DFT results

At the r²SCAN level, Mo6NiTe8 [P1] shows a bare plasma frequency ωpl of 0.74 eV, a square root of the mean-square Fermi velocity of 1.64 ×10⁵ m/s, an interconnect figure of merit ρλ of 160 ×10⁻¹⁶ Ω m², a minimum unscreened plasma frequency of 0.51 eV, a maximum plasma energy ħω_p of 0.99 eV and a ρλ product along the best axis of 96.7 ×10⁻¹⁶ Ω m².
At the r²SCAN level, MgCu2-type Pt2Sr shows an average QTAIM atomic volume of Sr of 16.6 Å³ and an average QTAIM atomic volume of Pt of 21.6 Å³.
At the r2SCAN+rVV10 level, GePb3Se4 [R3m] shows a volume of 28.3 A^3/atom.
At the r²SCAN level, AgRhIrO6 [P-31c] shows a DOS at EF with SOC of 0.59 per eV per atom.